Q: What does PBEsol give for anti-Ruddlesden-Popper Sr4Sb2O in I4/mmm?
A: The conduction-band effective mass is 0.20 m_0.

Q: What does r2SCAN give for Ba3In2Bi4 in C2/m?
A: The closest atom–atom distance is 2.975 angstrom.

Q: What does r2SCAN give for CuRh4Zr5 in P4/mmm, #123?
A: The ΔHf is -0.68 eV atom⁻¹.

Task: estimate the r2SCAN+rVV10 result for GaRhSb in F-43m, #216.
Answer: computed energy band gap 0.00 eV